rutile SnO2 (P42/mnm, no. 136), nickel at the tin position (NiSn), charge -1, spin 3/2, about D2h symmetry, nucleus: Sn with 6 O at 2.04 to 2.09 Å, 3.15 Å from the atom with the most spin, mean of 2 alike by HSE06 (remark: the ground state is unsure; the isotropic part lacks core polarization) => smallest-magnitude principal value of the ¹¹⁹Sn hyperfine tensor 52.9 MHz, intermediate-magnitude principal value of the ¹¹⁹Sn hyperfine tensor 54.9 MHz, largest-magnitude principal value of the ¹¹⁹Sn hyperfine tensor 56.2 MHz